DFT results

## PbSn2O4 [P42/mbc]
r2SCAN meta-GGA results
cell volume per atom: 17.9 Å³ per atom

## Li₂BaSrSb₂ [P-3m1]
r2SCAN meta-GGA results
cell volume per atom: 30.1 Å³ per atom